DFT results

formula, space group, theory, mean Co–neighbor distance (3 nearest neighbors) [Å]
Zn₄RhCo₇B₄, #1, r2SCAN meta-GGA, 2.006